First-principles data

[PBE] zinc blende SiC: energy relative to the R3m phase = 0.57 meV/atom